{"formula": "amorphous In-Ga oxide (In:Ga = 1:1)", "case": "In atom (bonded to 6 O; 2.61 Å from the defect) at interstitial H (charge +1; as a hydroxyl; nearest metals Ga at 2.4 Å, In at 2.6 Å, In at 2.6 Å, In at 2.7 Å and In at 2.9 Å)", "xc": "r2SCAN", "remark": "such values missed their lab check, which had only other elements; a learned potential made the glass", "quadrupole coupling C_Q of ¹¹⁵In [MHz]": 148, "field-gradient asymmetry η": 0.51}
{"formula": "thermal ALD of Pt on Pt(111) with a Pt(CH3)2(cod) pulse, an O2 pulse and a final CH3OH pulse per cycle", "case": "doses: 10 Pa for 2 s then 100 Pa for 10 s then 100 Pa for 10 s, with 5 s purges, cod: 1,5-cyclooctadiene", "xc": "a mean-field microkinetic model on r²SCAN+rVV10//rev-vdW-DF2 (worse than guessing on published processes)", "remark": "this model missed its lab check; depends on steps whose barriers are unknown; the precursor already loosens a ligand as it lands; the model has no sink for the precursor's carbon, so any that stays limits growth", "lowest temperature of the ALD window (scanned from 50 to 400 °C) [°C]": 350}